Calculated properties

Q: What does rev-vdW-DF2 give for the reaction MoO2(acac)2* → MoO2(CH3C(O)CC(CH3)O)(acac)* + H* on Mo(110) precovered with 9.1 H per nm² (1.75 nm² cell, acac: acetylacetonate) (remark: this method missed its lab check on clean surfaces' barriers)?
A: The reaction barrier measured from the adsorbed reactant is 0.56 eV, the transition-state level on the energy profile, with the gas-phase reactant as zero is -5.04 eV and the transition-state destabilization relative to the clean surface, both energies referenced to the gas (positive = less stable) is 0.36 eV.

Q: What does r²SCAN+rVV10//rev-vdW-DF2 give for the reaction RuO(tmm)* → Ru(tmm)* + O* on Ru(0001) (tmm: trimethylenemethane) (remark: the same calculation in rev-vdW-DF2 missed its lab check; the saddle has no imaginary mode on a rigid slab)?
A: The reaction barrier measured from the adsorbed reactant is 0.54 eV.

Q: What does r²SCAN+rVV10//rev-vdW-DF2 give for RhH(PF3)3(ads) → RhH(PF3)2(ads) + PF3(ads) on mixed-terminated (Al/Rh) RhAl(110) (remark: the same calculation in rev-vdW-DF2 missed its lab check)?
A: The reaction barrier measured from the adsorbed reactant is 0.92 eV.

Q: What does r²SCAN+rVV10//rev-vdW-DF2 give for the dissociation of adsorbed SiF3I into adsorbed SiF3 and I on Mo/Si-terminated tetragonal MoSi2(110) (remark: the same calculation in rev-vdW-DF2 missed its lab check; DFT didn't follow the whole path)?
A: The reaction barrier measured from the adsorbed reactant is 0.18 eV and the transition-state level on the energy profile, with the gas-phase reactant as zero is -0.65 eV.

Task: estimate the rev-vdW-DF2 result for the splitting of surface-bound BO into adsorbed boron and oxygen atoms on Al-terminated RuAl(100) (remark: this method missed its lab check).
Answer: reaction barrier measured from the adsorbed reactant 1.89 eV

Task: estimate the rev-vdW-DF2 result for the reaction Rh(acac)(CO)2* → Rh(CO)2* + acac* on Rh(111) precovered with 10.2 O per nm² (1.57 nm² cell, acac: acetylacetonate) (remark: this method missed its lab check on clean surfaces' barriers; a lower path may have been missed).
Answer: reaction barrier measured from the adsorbed reactant 0.73 eV

Q: What does rev-vdW-DF2 give for the reaction Sc(Me-amd)2* → Sc(CH3NC(CH3)NCH2)(Me-amd)* + H* on Al/Sc-terminated Al3Sc(111) (Me-amd: N,N'-dimethylacetamidinate) (remark: this method missed its lab check)?
A: The reaction barrier measured from the adsorbed reactant is 0.93 eV.

Task: estimate the RPBE//rev-vdW-DF2 result for the surface dissociation step AlClF2* + * → AlClF* + F* on Al/Co-terminated CoAl(110).
Answer: reaction barrier measured from the adsorbed reactant 0.69 eV and transition-state level on the energy profile, with the gas-phase reactant as zero -0.47 eV